Crystal & Symmetry & Functional & Result \\
\hline
C16H34N6O4S2 & P-1, No. 2 & r2SCAN+rVV10 & E_above_hull 197 meV atom⁻¹; cohesive energy 4.23 eV atom⁻¹; crystal density 1.39 g/cc \\
ZrTiNb4 & P2/m, No. 10 & r2SCAN & ΔHf 0.07 eV atom⁻¹ \\
SrN2I2 & C2/m, No. 12 & r2SCAN shifted to the HSE06 gap + spin-orbit coupling & direct absorption onset at α = 1 μm⁻¹ 5.37 eV; calculated excess of the optical onset over the energy gap 0.52 eV; direct absorption onset at α = 10 μm⁻¹ 5.41 eV; α at 589 nm (direct transitions only) 0.00 per μm; maximum theoretical PV efficiency for a 0.5-micrometer-thick absorber (direct absorption only) 0.0 % \\
NiHfBr6 & P-31c, No. 163 & r2SCAN+U+rVV10 shifted to the HSE06 gap & n∞ 2.06; high-frequency dielectric constant 4.23; 589 nm refractive index 2.13; long-wavelength refractive-index anisotropy 0.055; Δn at 589 nm 0.068; Abbe number 18 \\